First-principles data

We ran r2SCAN with HSE06's shift on amorphous 73.9ZrO2·13.6Ta2O5·12.5TiO2 (remark: a learned potential made the glass) and found that its calculated Tauc gap is 4.53 eV and its refractive index at 633 nm is 2.223.
We ran r2SCAN with HSE06's shift on amorphous 62.6HfO2·22.7La2O3·14.7TiO2 (remark: a learned potential made the glass) and found that its calculated Tauc gap is 4.60 eV and its refractive index at 633 nm is 2.087.
We ran r2SCAN with HSE06's shift on amorphous 25In2O3·50SnO2·25WO3 (remark: a learned potential made the glass) and found that its calculated Tauc gap is 3.30 eV and its refractive index at 633 nm is 2.062.
When amorphous Sb26Ge18Se56 is calculated with r2SCAN with HSE06's shift (remark: a learned potential made the glass; this method failed a lab check: Tauc gap, between like materials), the calculated Tauc gap is 1.22 eV.
We ran r2SCAN with HSE06's shift on amorphous 57.6Al2O3·30.5MgO·11.9P2O5 (remark: a learned potential made the glass) and found that its calculated Tauc gap is 5.81 eV and its refractive index at 633 nm is 1.630.
We ran r2SCAN with HSE06's shift on a-Si30Se32S38 (remark: a learned potential made the glass; this method failed a lab check: Tauc gap, between like materials) and found that its calculated Tauc gap is 2.89 eV.
We ran r2SCAN with HSE06's shift on amorphous 65.3ZrO2·31.1HfO2·3.6Al2O3 (remark: a learned potential made the glass) and found that its calculated Tauc gap is 5.13 eV and its refractive index at 633 nm is 2.120.
We ran r2SCAN with HSE06's shift on amorphous 81.7HfO2·18.3Al2O3 (remark: a learned potential made the glass) and found that its calculated Tauc gap is 5.65 eV and its refractive index at 633 nm is 1.993.
When amorphous 54.9SiO2·24.9ZrO2·16.6CaO·3.6B2O3 is calculated with r2SCAN with HSE06's shift (remark: a learned potential made the glass), the calculated Tauc gap is 5.80 eV and the refractive index at 633 nm is 1.686.
We ran r2SCAN with HSE06's shift on a-(TiO2)0.9(SiO2)0.1 (remark: a learned potential made the glass) and found that its calculated Tauc gap is 4.05 eV and its refractive index at 633 nm is 2.349.
We ran r2SCAN with HSE06's shift on amorphous 78.3SiO2·13TiO2·4.3B2O3·4.3P2O5 (remark: a learned potential made the glass) and found that its calculated Tauc gap is 4.94 eV and its refractive index at 633 nm is 1.551.
We ran r2SCAN with HSE06's shift on amorphous 53.8Al2O3·36.9MgO·9.2HfO2 (remark: a learned potential made the glass) and found that its calculated Tauc gap is 5.64 eV and its refractive index at 633 nm is 1.712.